{"formula": "a-InGaZnO4", "case": "O atom (neighbours Zn at 1.90 Å (which has 3 O), Zn at 1.96 Å (4 O), In at 2.15 Å (6 O), In at 2.35 Å (6 O)), defect-free quenched configuration #8, spectral broadening 1 eV, measured ZnO peak used as the energy calibration standard", "xc": "r²SCAN with half a core hole", "remark": "not checked against measurements; a learned potential made the glass", "peak cross-section of the O K-edge absorption (1st of 4 peaks) [Mb]": 1.11, "peak cross-section of the O K-edge absorption (2nd of 4 peaks) [Mb]": 0.93, "peak cross-section of the O K-edge absorption (3rd of 4 peaks) [Mb]": 0.66, "peak cross-section of the O K-edge absorption (4th of 4 peaks) [Mb]": 0.44}